mixed-valence perovskite CsAuI₃ was studied in r2SCAN+rVV10, where its G equals 7 GPa and its Young's modulus E equals 19 GPa.

The (001) surface of LaMg4Cu2 [P42/mnm] was studied in r2SCAN, where its E_surf equals 1.03 J m⁻².

Within r2SCAN, Hg₂Cd₃SeS₄ [I-4m2] is found to have a magnetization M of 0.00 μB/atom.

Within r2SCAN, Y₂FeGe₄ [Amm2] is found to have an average energy of a set of vacancies of 0.88 eV.

Within r2SCAN, ScSbS3 [P21/m] is found to have a calculated energy gap of 0.99 eV.

Within r2SCAN, Sr₅Pb₃ [I4/mcm] is found to have a compression modulus of 27 GPa.

a Fe₂WO₆(110) slab [P4₂/mnm] was studied in r2SCAN+U+rVV10, where its E_surf equals 0.96 J m⁻².

The (11-1) surface of SrLaCl5 [C2/c] was studied in r2SCAN, where its E_surf equals 0.26 J m⁻².

Within r2SCAN, a Zr₃Ru₃Ge₂B(10-10) slab [P-62m] is found to have a WF of 4.12 eV.

Ca7Bi3O2 [Cmmm] was studied in r2SCAN+rVV10, where its magnetization M equals 0.00 μB/atom.

an YAl₇Si₁₆O₄₀(O₂)₄(010) slab [P1] was studied in r2SCAN+rVV10, where its E_surf equals 0.12 J m⁻².

Within r2SCAN, CaCr₄C₄ [I4/m] is found to have a mean atomic volume of 10.8 Å³/atom.